polar orthorhombic HfO2 (space group Pca2₁), -2% biaxial strain relative to the polar phase's (001) plane, lowest-energy orientation for this phase
functional: r2SCAN
remark: not checked against measurements
total energy relative to the ferroelectric orthorhombic (Pca2_1) film: -22.9 meV per formula unit

imidazole adsorbed on amorphous SiO2 with 4.1 F per nm², molecular adsorption, coverage 0.69 nm⁻²
functional: HSE06-D3//r2SCAN+rVV10
remark: not checked against measurements; distant slab atoms move, so it may depend on the cell's size; one small patch, and a learned potential made the glass; the surface is metastable, as it has a lower form
adsorption energy, negative when adsorption is favourable: -1.19 eV

iridium (No. 225), migration of the I interstitial, pathway passes through substitutional I on the Ir site, with the Ir atom kicked out
functional: r2SCAN
remark: not checked against measurements; the small cell strains the interstitial, raising its energy; the small cell strains the saddle, raising its energy
activation barrier for 3D migration neglecting zero-point vibrational energy: 1.71 eV
ZPE-corrected migration barrier for 3D diffusion: 1.70 eV

calcium disilicide (No. 166), Si interstitial (Si_i), non-split, open-site interstitial, lowest E_f of those found
functional: PBEsol + dilute-defect thermodynamics with r2SCAN vibrations
remark: not checked against measurements
log10 ceq (per lattice site) at 400 °C, stoichiometric composition: -11.1
log₁₀ of the thermal-equilibrium defect concentration per lattice site at 400 °C for an 0.2 at.% Ca excess: -16.1
log₁₀ of the thermal-equilibrium defect concentration per lattice site at 400 °C for an 0.2 at.% Si excess: -9.3

RuAl (Pm-3m), in uniaxial strain normal to (111), lateral lattice held
functional: r2SCAN
remark: run without spin, though a magnetic state lies lower at the highest stress
min. phonon freq. (12% tensile strain, small-supercell q-points, excl. Γ acoustic modes, imaginary if < 0): 2.30 THz
min. phonon freq. (15% tensile strain, small-supercell q-points, excl. Γ acoustic modes, imaginary if < 0): 1.88 THz

the reaction Ru(Me-amd)2(CO)2* → Ru(Me-amd)2(CO)* + CO* on Ru(0001), Me-amd: N,N'-dimethylacetamidinate
functional: harmonic transition-state theory on r2SCAN+rVV10//rev-vdW-DF2
remark: the same calculation in rev-vdW-DF2 missed its lab check on barriers
log10 of the forward rate constant in s⁻¹ at 200 °C: 7.1
log10 of the forward rate constant in s⁻¹ at 300 °C: 8.0
log10 of the forward rate constant in s⁻¹ at 400 °C: 8.7
log10 of the reverse rate constant in s⁻¹ at 300 °C, per site at unit coverages: -3.7
log10 of the reaction probability per incident gas molecule at 300 °C: 0.0

Al(iBu)3 adsorbed on bare Cu(111), molecular adsorption, coverage 0.67 nm⁻²
functional: r2SCAN+rVV10
remark: this method missed its lab check
adsorption energy, negative when adsorption is favourable: -1.84 eV

elementary step *SiCl2F → *SiCl2 + *F on the Ni/Si-terminated (010) facet of NiSi in the cell setting with b < a < c
functional: rev-vdW-DF2
remark: this method missed its lab check
ETS − EIS, with the adsorbed reactant as initial state: 0.44 eV

the aqueous cleavage of the Sn-O bond of Sn(OH)3-OIn(OH)2(H2O) (a cluster model of an oxide of In, Ga, Zn or Sn, such as IGZO or ITO) by oxalic acid, 3 further explicit waters, etchant at 1 mol/L, a path on which the metal first binds the new group
functional: PBE0-D3(BJ)/SMD//B3LYP-D4
remark: this method missed its lab check; includes the metal's uptake of water; the metal may hold too few waters; forms with a further bridge, which can be much lower, were left out
ΔG(separated reactants → reactant complex) at 25 °C: -26.0 kJ mol⁻¹
relative free energy of the pre-cleavage intermediate carrying a new non-aqua ligand on the metal (25 °C, sum of isolated reactants set to zero): -64.6 kJ mol⁻¹
ΔG_TS2 relative to the free reactants (Sn-O breaking, T = 25 °C): -2.0 kJ mol⁻¹
Gibbs free energy of the product complex relative to the separated reactants at 25 °C: -19.3 kJ mol⁻¹

V_N near the SiO2/GaN(1-100) interface, d = 1.8 Å from interface 2 into GaN, NN: 4 Ga
functional: HISS
remark: one site in one model; one charge is only metastable; the defect moves or rebonds away from this site; a charge may be bound only by the small cell; the same calculation in HSE06 missed its lab check
+3/+2 CTL relative to the GaN VBM: -0.35 eV

zirconium disilicide (No. 63), Pt-for-Si substitution (Pt_Si), 4c silicon site, first neighbor another silicon atom 2.60 Å away
functional: r2SCAN
remark: not checked against measurements
formation energy above that of the most favorable Pt site, at the Zr-rich extreme where the formation energy of a native defect falls to zero: 0.00 eV
formation energy above that of the most favorable Pt site, at the Si-rich extreme where the formation energy of a native defect falls to zero: 0.79 eV
relative formation energy of Pt (most stable site = 0) at chemical potentials midway between the two limits: 0.00 eV

NO(a) → N(a) + O(a) on the (110) face of molybdenum precovered with oxygen at 10.7 atoms/nm², supercell area of 1.12 nm²
functional: r2SCAN+rVV10//rev-vdW-DF2
remark: the same calculation in rev-vdW-DF2 missed its lab check on clean surfaces' barriers; the layer has a lower arrangement that the search missed; the barrier may be too high, as the path starts above the reactants' lowest state; the layer rearranges into a higher form than its reference, and a lower one may exist; no saddle was found on the path; the clean surface's value is doubtful
peak energy shift ΔE_peak vs. the clean surface (proposed path, gas-referenced energies): 1.13 eV

the reaction TaBr3* → TaBr2* + Br* on N-terminated ε-TaN(10-11)
functional: RPBE//rev-vdW-DF2
ETS − EIS, with the adsorbed reactant as initial state: 0.18 eV

aqueous Ge–O bond hydrolysis in the SiGe oxide cluster model GeF3-OSiH3, extra explicit H2O: 3, medium: pure water, mechanism: associative
functional: PBE0-D3(BJ)/SMD//B3LYP-D4
remark: this method missed its lab check; no saddle was found, so a constrained structure stands in for it
Gibbs energy of activation Δ‡G for TS1 measured from the isolated reactants (formation of the Ge-O bond, 25 °C): 27.0 kJ mol⁻¹

wurtzite Al0.67Sc0.33N alloyed with B at 8.33% of the cation sites, zero stress, one Al28Sc16B4N48 special quasirandom structure (SQS), single-domain
functional: PBEsol
remark: the same calculation in r2SCAN+rVV10 missed its lab check
d33: 27.7 pm/V
d31: -9.8 pm/V
d15: -2.7 pm/V
clamped-film piezoelectric coefficient d33,f along c: 13.70 pm/V

Ni-for-Si substitution at the Si-terminated NiSi2(111)/Ta-terminated TaN(0001) (WC-type) CSL interface, substituting on the most compressed Si site, one antisite atom per 0.88 nm², matched at 7:12 surface cells, rotated by 10.9°, TaN strained by -1% and -1%
functional: r2SCAN
remark: not checked against measurements; an idealized interface, with no sites tried inside the TaN; the antisite atom relaxes over 1 Å off that site
impurity segregation energy with respect to a substitutional lattice site in bulk NiSi2 (negative if bound): 0.46 eV

SrAl2 (Imma), r2SCAN structure, axes a < c < b
functional: HSE06
areal ballistic conductance for transport normal to the (111) plane: 0.141 ×10¹⁵ S/m²

IGZO (No. 160), Sc-for-Ga substitution (Sc_Ga), ordered model, q = 0, orientational average
functional: r2SCAN + T-matrix and Boltzmann transport
remark: this method missed its lab check; the real, disordered material conducts heat much less well
critical defect density nc for a 10% loss of lattice thermal conductivity (LTC) at 300 K: 5.4e+20 cm^-3

w-aluminium nitride, Ag-for-Al substitution (Ag_Al)
functional: DD-RSH-CAM
most positive stable charge state: 4 e
lowest stable charge state: -2 e

gas-phase dissociative ionization e⁻ + BCl2(NMe3) → BCl2⁺ + NMe3 + 2 e⁻
functional: PBE0-D3(BJ)//ωB97X-D3(BJ)
remark: not checked against measurements
reaction threshold energy from thermochemistry at 0 K: 8.91 eV

bare W(110), reaction [C4H11OSi]* + Hf(NMe2)4 → NMe2* + [C4H11OSi]Hf(NMe2)3* (Hf(NMe2)4 = tetrakis(dimethylamido)hafnium) at a full inhibitor layer of methoxytrimethylsilane (bound by SiMe3(OMe) → SiC4H11O* + ½ H2; 2.7 per nm²), 1.48 nm² cell
functional: r2SCAN+rVV10
remark: not checked against measurements; an unconfirmed saddle
transition-state level, with the zero of energy at the separated reactants: 1.11 eV
energy barrier with respect to the adsorbed state: 1.77 eV

an isolated pair of neutral Ne and S atoms, lowest electronic state found, relative to the separate atoms
functional: scalar-relativistic LDA
remark: not checked against measurements
potential energy of interaction with the atoms 1.4 Å apart: 5.261 eV
potential energy of interaction with the atoms 1.5 Å apart: 3.606 eV
potential energy of interaction with the atoms 1.6 Å apart: 2.578 eV
potential energy of interaction with the atoms 1.8 Å apart: 1.587 eV
potential energy of interaction with the atoms 2 Å apart: 0.834 eV
potential energy of interaction with the atoms 2.2 Å apart: 0.318 eV

bixbyite In2O3 (Ia-3), Er on In's site, C2-symmetric In site, neutral, 1e20 defects/cm³
functional: HSE06 (partly with r2SCAN force constants) + T-matrix and Boltzmann transport
remark: the same calculation in r2SCAN missed its lab check
average phonon-defect scattering rate at 0.5 THz: 0.0054 ns⁻¹
average phonon-defect scattering rate at 1 THz: 0.094 ns⁻¹
average phonon-defect scattering rate at 1.5 THz: 0.58 ns⁻¹
average phonon-defect scattering rate at 2 THz: 2.6 ns⁻¹
average phonon-defect scattering rate at 3 THz: 20 ns⁻¹
average phonon-defect scattering rate at 4 THz: 23 ns⁻¹

Al-doped monoclinic Hf0.5Zr0.5O2 (P21/c) with Al on 6.25% of cation sites and charge-compensating vacancies on 1.56% of O sites, on a (111) polar-phase template at -1% epitaxial strain, in its own energetically favored orientation, one Hf15Zr15Al2O63 quasirandom configuration
functional: PBEsol
remark: not checked against measurements; the monoclinic phase is strongly distorted
pseudocubic lattice parameter, shortest axis: 5.045 Å
pseudocubic lattice parameter bpc, with apc ≤ bpc ≤ cpc: 5.125 Å
longest pseudocubic axis: 5.332 Å

amorphous indium gallium zinc oxide with an atomic ratio of In:Ga:Zn = 2:2:1, Ga atom (bonded to 5 O at 1.82 to 2.23 Å), undefected host, quenched structure no. 7
functional: LAK on r2SCAN geometries
remark: such values missed their lab check; a learned potential made the glass
C_Q (e²qQ/h) of ⁷¹Ga: -28.3 MHz

bond scission of adsorbed CCCCC that gives CCC* and C2* on the Al-terminated (110) surface of Al3Ta
functional: harmonic transition-state theory on rev-vdW-DF2
remark: this method missed its lab check on barriers
log10 of the forward rate constant in s⁻¹ at 200 °C: 3.0
log10 of the forward rate constant in s⁻¹ at 300 °C: 4.7
log10 of the forward rate constant in s⁻¹ at 400 °C: 6.0
log10 of the reverse rate constant in s⁻¹ at 300 °C, per site at unit coverages: -3.7

amorphous Si3N4 with 4.3 NH2 and 4.3 NH per nm², reaction N-H* + WOCl4 → N-WCl4(OH)*, 1.16 nm² cell
functional: rev-vdW-DF2//r2SCAN+rVV10
remark: not checked against measurements; its edge-sharing tetrahedra may be unusually reactive; one patch of a glass that a learned potential made; other bonds change too; the slab has a lower form
reaction energy from the separated reactants to the adsorbed products, with the surface annealed: -1.37 eV

titanium(IV) carbide (No. 225), H interstitial (H_i), p(H2) = 1 bar, compound formation neglected
functional: r2SCAN+rVV10 on rescaled r2SCAN geometries
remark: not checked against measurements
base-10 logarithm of the solid solubility of hydrogen at 100 °C in atoms per matrix atom: -17.0
base-10 logarithm of the solid solubility of hydrogen at 400 °C in atoms per matrix atom: -10.8
base-10 logarithm of the solid solubility of hydrogen at 800 °C in atoms per matrix atom: -8.0

am-Al2O3 with a surface OH concentration of 7.2 per nm², Cl atom (bonded to Al of the surface) of reacted HCl (split into Cl (on Al) and H (on O)), surface coverage 0.90 nm⁻²
functional: r2SCAN+rVV10
remark: one small patch, and a learned potential made the glass; the surface is metastable, as it has a lower form; other products may be lower
adsorbate–surface Cl–Al bond length: 2.15 Å
vertical position with respect to the top non-H surface atom prior to adsorption: 0.4 Å

amorphous Ga-Zn oxide (Ga:Zn = 1:5), O atom (bonded to 1 Ga and 2 Zn at 1.79 to 1.96 Å), defect-free, quenched sample 2
functional: r2SCAN
remark: such values missed their lab check; a learned potential made the glass
nuclear quadrupole coupling constant C_Q of ¹⁷O: -4.58 MHz
EFG tensor asymmetry: 0.85

amorphous In-Ga-Zn oxide (In:Ga:Zn = 5:1:3), 8 Ga atoms, defect-free, quenched sample 2
functional: HSE06 on r2SCAN geometries
remark: such values missed their lab check; a learned potential made the glass
average magnitude of the ⁷¹Ga quadrupole coupling constant C_Q over all Ga atoms: 15.2 MHz

tetragonal SnO2 (P42/mnm) doped with 8.6×10²⁰ cm⁻³ Ta (3.12% of the Sn sites), periodic charge-neutral doping, pristine r2SCAN lattice constants, SOC not included
functional: HSE06 on r2SCAN geometries
remark: this method missed its lab check
cc component of the optical mass tensor for undoped host bands rigidly filled to the same electron density: 0.316 mₑ
optical effective mass for E ⊥ c (pure host, rigid bands, equal electron count): 0.389 mₑ